rhombohedral ScAlZnO4 (space group #160) was studied in WC (remark: doubtful), where its harmonic mean of the directional hole effective masses equals 1.775 mₑ.

Within PBE+D3(BJ), a sheet of monoclinic Bi3SbSe3Te3 (space group #6) (2 layers thick) is found to have a harmonic mean of the directional hole effective masses of 0.305 mₑ.

Within DFT (PBEsol), trigonal B6P5N (space group #157) is found to have a harmonic mean of the directional hole effective masses of 0.385 mₑ.

trigonal Sc5AlN6 (space group #157) was studied in DFT (PBEsol), where its harmonic mean of the directional hole effective masses equals 0.359 mₑ.

Within PBE+D3, a sheet of rhombohedral InGaSeTe (space group #160) (1L nanosheet) is found to have a harmonic mean of the directional hole effective masses of 0.202 mₑ.

monoclinic Zn3SSeTe (space group #8) was studied in PBE+D3(BJ) (remark: doubtful), where its harmonic mean of the directional hole effective masses equals 0.232 mₑ.

YScGeSiO7 (space group P1) was studied in DFT (PBE) (remark: doubtful), where its harmonic mean of the directional hole effective masses equals 2.494 mₑ.

Within LAK, monoclinic V2MoO8 (space group #3) is found to have a harmonic mean of the directional hole effective masses of 1.986 mₑ.